B2GP-PLYP-D3(BJ)//ωB97X-D3(BJ) gives the gas-phase ion-pair formation e⁻ + nPrSH → CH3CH2CH2S⁺ (rearranged) + H⁻ + e⁻ (parent molecule: 1-propanethiol) (remark: not checked against measurements) a thermochemical threshold Eth(0 K) of 10.00 eV.
HSE06 on r²SCAN geometries predicts that a Ga atom (bonded to 4 O; 3.12 Å from the defect) at interstitial H (charge +1; as a hydroxyl; nearest metals Ga at 2.4 Å, Zn at 2.5 Å, Zn at 2.5 Å, Zn at 2.6 Å and Zn at 2.8 Å) in amorphous gallium-zinc oxide (1:2 Ga:Zn) (remark: such values missed their lab check; a learned potential made the glass; includes a lasting rearrangement of the glass) has a nuclear quadrupole coupling constant C_Q of ⁷¹Ga of 13.9 MHz.
scalar-relativistic MP2 gives a pair of neutral Li and Nb atoms in vacuum (lowest electronic state found, relative to the separated-atom limit) (remark: not checked against measurements) an interaction energy at a separation of 0.8 Å of 67.11 eV, an interaction energy at a separation of 0.9 Å of 42.99 eV, an interaction energy at a separation of 1 Å of 27.50 eV, an interaction energy at a separation of 1.1 Å of 17.61 eV, an interaction energy at a separation of 1.2 Å of 11.39 eV and an interaction energy at a separation of 1.3 Å of 7.554 eV.
scalar-relativistic r²SCAN predicts that a pair of neutral Be and Au atoms in vacuum (lowest electronic state found, relative to the separated-atom limit) (remark: not checked against measurements) has an interaction energy at a separation of 0.45 Å of 701.3 eV, an interaction energy at a separation of 0.5 Å of 514.9 eV, an interaction energy at a separation of 0.6 Å of 294.2 eV, an interaction energy at a separation of 0.7 Å of 176.6 eV, an interaction energy at a separation of 0.8 Å of 108.3 eV and an interaction energy at a separation of 0.9 Å of 65.90 eV.
optB88-vdW//rev-vdW-DF2 gives the reaction Ti(N(CH3)2)2(Cp)* → Ti(N(CH3)2)2* + (Cp)* on Al-terminated Al3Ti(110) (remark: the same calculation in rev-vdW-DF2 missed its lab check; the saddle has no imaginary mode on a rigid slab; a much lower path may exist; DFT didn't follow the whole path) an activation barrier relative to the adsorbed reactant of 1.74 eV.
B2GP-PLYP-D3(BJ)//ωB97X-D3(BJ) gives the gas-phase ion-pair formation e⁻ + Ga(NMe2)2 → Ga(NMe2)⁺ + NMe2⁻ + e⁻ (remark: not checked against measurements) a thermochemical threshold Eth(0 K) of 8.04 eV.
r2SCAN predicts that the Ti_Y defect in cubic Y2O3 (site 8a, first coordination shell 6 × O, average site–O distance 2.28 Å) (remark: this charge state isn't settled) has a closest titanium–oxygen distance, charge state -2 of 2.05 Å and a displacement of Ti from the lattice site in charge state -2 of 0.01 Å.
rev-vdW-DF2//r²SCAN+rVV10 gives a neutral C atom on Si's site in H-covered Si(001)-2×1, strained by +3.0% in its plane (slab model with a 2.51 nm² lateral cell) (remark: r2SCAN+rVV10 missed its lab check) a sixth-layer segregation energy, referenced to the ninth layer, negative if favourable of -0.03 eV.
rev-vdW-DF2 predicts that Ta(CH3)2Cl2 on Al-terminated Al3Ta(110) (remark: this method missed its lab check) has an energy of formation from Ta(s), CH4(g), HCl(g) and H2(g) of -1.90 eV.
r²SCAN-D4//ωB97X-D3(BJ) gives the gas-phase dissociation Ga(SiCl3)Cl2 → GaCl2 + SiCl3 (remark: not checked against measurements) a dissociation energy at 0 K of 2.65 eV.
ωB97X-D3(BJ) gives gaseous SiF3(SH)⁺ (doublet, cation of: trifluoro(sulfanyl)silane) a q_Hirshfeld(Si) of 0.72 e, a Hirshfeld (stockholder) charge of each F atom of -0.12 e, a Hirshfeld charge of the sulfanyl group of 0.63 e, an unpaired spin population on silicon from Hirshfeld analysis of 0.04, a Hirshfeld spin density on each fluorine atom of 0.01 and a Hirshfeld spin population on the sulfanyl ligand of 0.94.
PBE0-D3(BJ)//ωB97X-D3(BJ) predicts that the gas-phase protolysis MoH2Cp2 + HCOOH → MoH2(HCOO)Cp + CpH (remark: the same calculation in ωB97M-V missed its lab check on activation energies; the saddle lies below the separated products) has an enthalpy of the singlet transition state relative to the separated reactants at 298 K of 133.2 kJ mol⁻¹.
r2SCAN gives an O atom (bonded to 1 In, 1 Ga and 1 Zn; 3.91 Å from the defect) at interstitial H (charge -1; as a hydroxyl; nearest metals In at 2.5 Å, Zn at 2.7 Å, In at 2.7 Å, In at 2.8 Å and In at 3.1 Å) in amorphous oxide with a metal composition of In:Ga:Zn = 3:1:1 (remark: not checked against measurements; a learned potential made the glass; it may ionize in a larger cell; metals trap two of the electrons, and in HSE06 such forms are almost never as stable as charge +1; includes a lasting rearrangement of the glass; without the cell's charged background, about 0.2 eV higher per unit of positive charge; with the core hole its sign may differ) an O 1s binding energy shift in the initial-state approximation, relative to the O mean in the pristine film of -0.87 eV and an initial-state O 1s core-level binding energy shift relative to the same atom in the defect-free structure of -0.08 eV.
rev-vdW-DF2//r²SCAN+rVV10 predicts that the reaction [C5H7O2]* + Hf(NMe2)4 → NMe2* + [C5H7O2]Hf(NMe2)3* (Hf(NMe2)4 = tetrakis(dimethylamido)hafnium) at a full inhibitor layer of acetylacetone (enol) (bound by Hacac + OH* → C5H7O2* + H2O; 3.3 per nm²) on a-HfO2 slab with 6.7 surface OH per nm² (1.19 nm² of surface per supercell) (remark: not checked against measurements; a product has no bond to the surface, and might desorb; one patch of a glass that a learned potential made) has a reaction energy with the products still adsorbed, referenced to the separated reactants of -0.52 eV.
RPBE ΔSCF on r²SCAN+rVV10 geometries predicts that an O atom (bonded to H and C) of intact adsorbed HCOOH on pristine ruthenium (0001) substrate (at a coverage of 0.99/nm²) (remark: not checked against measurements; at best metastable, as a reacted form is lower) has a ΔBE(O 1s) vs. O bonded to H and C in HCOOH(g), bare-surface work function added of -2.62 eV.
RPBE predicts that interstitial Fe in CoSi2 (Fm-3m) (remark: not checked against measurements) has a defect formation energy relative to the lowest-energy Fe site at the Co-rich limit where a native defect becomes spontaneous of 0.00 eV, a defect formation energy relative to the lowest-energy Fe site at the Si-rich limit where a native defect becomes spontaneous of 0.32 eV and a formation energy relative to the most stable Fe site, at the midpoint of the chemical potential range of 0.00 eV.
HSE06 predicts that the O_N–V_Al complex in w-AlN (charge -1, spin 1/2, about C1 symmetry, nucleus: O with 3 Al at 1.81 to 1.82 Å, part of the defect, 3.56 Å from the atom with the most spin) has a ¹⁷O isotropic hyperfine coupling constant of 0.69 MHz, a ¹⁷O anisotropic hfi parameter (A∥ − a)/2 of -0.31 MHz, a ¹⁷O NQCC of 3.52 MHz, a η of 0.03 and a Voronoi spin population of the atom of 0.001 electrons.
PBEsol ΔSCF on r²SCAN+rVV10 geometries gives a Cl atom (bonded to Si, and to Si of the surface) of intact adsorbed SiMe2Cl2 on bare Si(100) slab with p(2×2) dimer buckling (at a coverage of 0.85/nm²) (remark: not checked against measurements; at best metastable, as a reacted form is lower) a core-level Cl 2p3/2 binding-energy shift (relative to Cl bonded to Si in gaseous SiMe2Cl2) of -0.41 eV.
When MoSi2 (I4/mmm) is measured, the work function is 4.5 eV. rev-vdW-DF2 gives a (211)-oriented surface of MoSi2 (I4/mmm, No. 139) (outer planes as cut: Si/Mo/Si/Si at depths of 0.0/0.5/0.9/1.4 Å, axes: 3.2 × 3.2 × 7.9 Å) (remark: not checked against measurements) a vacuum work function of 4.69 eV.
HSE06-D3(BJ)//r²SCAN+rVV10 gives the reaction NH3(g) → NH2* + H* (dissociative adsorption) at two bonded surface atoms (bare Ge and bare Ge) on otherwise H-covered Ge(110) (1.36 nm² cell) (remark: not checked against measurements) an E_ads of the unreacted molecule (negative = bound) of -1.22 eV and a ΔE_rxn from the separated reactants to the product of -1.16 eV.
ωB97M-V//ωB97X-D3(BJ) predicts that the gas-phase dissociation AlCl(OSiH3)⁺ → Al(OSiH3) + Cl⁺ (remark: not checked against measurements) has a dissociation energy (T = 0 K) of 8.44 eV.
r2SCAN predicts that InGaZnO4 (space group R3m) with 6.25% Al substitution on the Zn sublattice (7.7×10²⁰ cm⁻³) (crystal with separate Ga and Zn layers, neutral dopants in a periodic supercell, undoped r2SCAN lattice parameters, without SOC) (remark: not checked against measurements) has an εF − εc for rigid undoped-host bands at matched electron concentration of 1.000 eV and a rigid-band DOS at EF of the host at the same n-type carrier concentration of 1.5e+21 per eV per cm³.
r²SCAN-D4//ωB97X-D3(BJ) predicts that WCl5⁻ formation by electron attachment to gas-phase WCl6 with loss of a neutral chlorine atom (remark: not checked against measurements) has a thermochemical threshold Eth(0 K) of -0.67 eV.
r2SCAN gives Cu substituting for Al at the metastable form of the coincidence interface of Al-terminated θ-CuAl2(001) with N-terminated WC-type TaN(0001) (substituting on the most compressed Al site, one antisite atom per 1.08 nm², matched at 3:15 surface cells, rotated by 15°, TaN strained by 0.1% and -3.7%) (remark: not checked against measurements; an idealized interface, with no sites tried inside the TaN; the clean interface may be only metastable; a lower structure may exist) a segregation energy relative to a substitutional site in bulk CuAl2 (negative = favorable segregation) of 0.95 eV.
r2SCAN predicts that a Zn atom (bonded to 4 O; 3.83 Å from the defect) at interstitial H (charge -1; as H on metal; nearest metals Ga at 1.6 Å, In at 2.6 Å, Zn at 2.7 Å, In at 3.4 Å and Ga at 3.6 Å) in amorphous InGaZnO4 of low density (4.75 g/cm³) (remark: not checked against measurements; a learned potential made the glass; usually not the lowest form at this charge; without the cell's charged background, about 0.2 eV higher per unit of positive charge; with the core hole its sign may differ) has a Zn 1s binding energy shift in the initial-state approximation, relative to the Zn mean in the pristine film of 0.19 eV and an initial-state Zn 1s core-level binding energy shift relative to the same atom in the defect-free structure of 0.00 eV.
r²SCAN ΔSCF on r²SCAN+rVV10 geometries gives an O atom (in H3HfO3; bonded to H and Hf; accepting an H bond from O; one of 3 alike) of the adsorbed product of the step O-HfCl(OH)2* + H2O → O-Hf(OH)3* + HCl (earlier: HfCl4 binds at O-H and loses Cl as HCl, then H2O replaces the grafted group's Cl with OH, releasing HCl (twice)) on α-cristobalite SiO2(101) surface with 4.9 single silanol groups per nm² (at a coverage of 0.61/nm²) (remark: not checked against measurements; the product may have lower forms) an O 1s BE shift from O with 2 bonded H neighbors in H2O vapor of -2.17 eV, an initial-state term of ΔEB(O 1s) relative to O attached to 2 H in H2O gas of 0.32 eV and a screening term in ΔEB(O 1s) relative to O bound to 2 H in H2O(g) of -2.49 eV.
ωB97M-V//ωB97X-D3(BJ) predicts that cleavage of free Ni(CO)2(N2)⁺ into Ni(CO)2 and N2 with the charge remaining on Ni(CO)2 (remark: not checked against measurements; far from the other functionals; the double hybrid and the other functionals disagree) has a dissociation energy (T = 0 K) of 0.50 eV.
r²SCAN+rVV10//rev-vdW-DF2 gives the reaction CH3CH2CH2* → CH3CHCH2* + H* on Al/Ir-terminated IrAl(110) (remark: not checked against measurements) a reaction energy at infinite separation of the adsorbed species of -0.74 eV.
binary-encounter-Bethe (BEB) theory on Hartree-Fock orbitals with an ωB97M-V threshold gives gaseous SnHCl (name: chlorohydridotin) (remark: not checked against measurements) a total cross section for ionization by electron impact at 10 eV of 0.171 Å², a total cross section for ionization by electron impact at 12 eV of 0.674 Å², a total cross section for ionization by electron impact at 15 eV of 2.10 Å², a total cross section for ionization by electron impact at 20 eV of 4.22 Å², a total cross section for ionization by electron impact at 30 eV of 6.64 Å² and a total cross section for ionization by electron impact at 50 eV of 8.04 Å².
DD-r²SCAN + one-dimensional multiphonon theory with HSE06 coupling predicts that interstitial Ir in β-Si3N4 (P63/m) (net spin 1 μB at charge 0 and 0 μB at charge -1) (remark: such values missed their lab check badly, and real capture can be far faster) has a σn (direct multiphonon, 300 K, q = 0) of 4.4e-21 cm².
scalar-relativistic r²SCAN predicts that a pair of neutral Kr and Pt atoms in vacuum (lowest-energy electronic state found) has an E_HOMO at R = 1.4 Å of -5.78 eV, an E_HOMO at R = 1.5 Å of -5.74 eV, an E_HOMO at R = 1.6 Å of -5.72 eV, an E_HOMO at R = 1.8 Å of -5.68 eV, an E_HOMO at R = 2 Å of -5.11 eV and an E_HOMO at R = 2.2 Å of -4.72 eV.
PBEsol predicts that Si substituting for Co at the coincidence interface of Si-terminated CoSi2(111) with N-terminated WC-type TaN(0001) (one antisite atom per 0.86 nm², matched at 7:12 surface cells, rotated by 10.9°, TaN strained by -2.2% and -2.2%) (remark: not checked against measurements; an idealized interface, with no sites tried inside the TaN; a lower structure may exist; the clean interface may be only metastable) has a lowest segregation energy, referenced to a substitutional site in bulk CoSi2 (negative values favour segregation) of -1.16 eV.